Simulation summary

* Ta3Pt4, (110) surface slab, ≈7-Å-thick layer: HSE workfunction 4.84 eV